Computed values

| formula | symmetry | system | functional | remark | substitution energy E$_{sub}$ [eV] |
|---|---|---|---|---|---|
| TiFePt$_{2}$ | P4/mmm | Ru$_{Fe}$, substituted fraction x = 1/8 | DFT-r2SCAN | doubtful | -0.24 |
| Ti$_{3}$Ni$_{4}$ | R-3 | Be$_{Ni}$ (14-fold site), substituted fraction x = 1/16 | rSCAN | doubtful: it includes the strain energy of another functional's geometry | 0.42 |
| Mo$_{3}$Zn$_{2}$N | P4$_{1}$32 | P$_{N}$, substituted fraction x = 1/4 | r2SCAN+D3(BJ) | - | 1.50 |
| B11 TiAg | P4/nmm | Pb substituting for Ti, 1 in 16 | DFT-HSE06 | - | 0.94 |
| PtCu3 | Pm-3m | Cr substituting for Cu, 1 in 24 | DFT-r2SCAN | - | 0.08 |
| CaNi$_{4}$O$_{8}$ | R-3m | Cu$_{Ni}$ (site 1 of 2), substituted fraction x = 1/8 | DFT-PBEsol | doubtful | 0.93 |
| ordered Ta$_{0.8}$Nb$_{0.2}$N | Cm | vanadium atom occupying a Ta lattice site (site 3 of 4), substituted fraction x = 1/12 | DFT-r2SCAN | - | 0.23 |
| Ba2CaMg3 | P4/mmm | Sr substituting for Ca, 1 in 4 | DFT-r2SCAN | - | 0.04 |
| Pt$_{2}$AgGa | P4/mmm | Si$_{Ga}$, substituted fraction x = 1/8 | DFT-HSE06 | - | 0.11 |
| ilmenite-type lithium niobate | R-3 | Se$_{O}$, substituted fraction x = 1/24 | SevenNet-0 (machine-learned potential) | - | 3.59 |
| ordered Mg$_{0.125}$Cd$_{0.75}$Zn$_{0.125}$Se | I-4m2 | Sb$_{Se}$ (next to 3 Cd and 1 Mg), substituted fraction x = 1/16 | SevenNet-l3i5 (machine-learned potential) | doubtful | 1.85 |
| Co$_{3}$Si | P6$_{3}$/mmc | Ru$_{Co}$, substituted fraction x = 1/18 | DFT-PBEsol | - | 0.49 |
| Pd$_{2}$CuSn | P4/mmm | Bi$_{Sn}$, substituted fraction x = 1/8 | DFT-r2SCAN | doubtful | 1.32 |
| ThSi2-type yttrium disilicide | I4$_{1}$/amd | Gd$_{Y}$, substituted fraction x = 1/10 | DFT-HSE06 | doubtful: it includes the strain energy of another functional's geometry | 0.06 |
| manganese aluminum boride MAB phase | - | Cr$_{Al}$, substituted fraction x = 1/5 | PET-OMat-S (machine-learned potential) | - | 0.99 |
| Ag$_{3}$PSe$_{4}$ | Pmn2$_{1}$ | Al$_{Ag}$ (site 2 of 2), substituted fraction x = 1/12 | DFT-PBEsol | - | -0.47 |
| antiferroelectric PZO | - | Ga$_{Pb}$ (8-fold site), substituted fraction x = 1/8 | DFT (LDA) | doubtful: it includes the strain energy of another functional's geometry | 0.84 |
| Nb$_{4}$Rh$_{5}$As$_{5}$ | I-4 | Se$_{As}$ (8-fold site), substituted fraction x = 1/15 | rev-vdW-DF2 | doubtful: it includes the strain energy of another functional's geometry | 0.34 |
| Sc$_{4}$CuC$_{2}$Sb | P-6m2 | Ga$_{Sb}$, substituted fraction x = 1/4 | DFT-r2SCAN | - | 0.32 |
| Ag$_{9}$Cu$_{3}$Sn$_{4}$ | Pm | Pb$_{Sn}$ (site 4 of 4), substituted fraction x = 1/8 | DFT-r2SCAN | - | 0.26 |
| ordered AgGaSe$_{0.5}$Te$_{1.5}$ | C2 | P$_{Te}$ (site 2 of 2), substituted fraction x = 1/12 | r2SCAN+D3(BJ)-ATM | - | 0.97 |
| La6GeTe3S2 | C2/m | Se substituting for Te (site 2 of 2), 1 in 9 | DFT (LDA) | doubtful: it includes the strain energy of another functional's geometry | -0.62 |
| Mo2CoNiSi2 | R3m | Zn substituting for Si (4-fold site), 1 in 8 | vdW-DF2 | doubtful: it includes the strain energy of another functional's geometry | 0.13 |
| La$_{2}$MnPt$_{4}$Si$_{3}$ | P-4m2 | Fe$_{Mn}$, substituted fraction x = 1/4 | DFT-r2SCAN | not the ground state | 0.44 |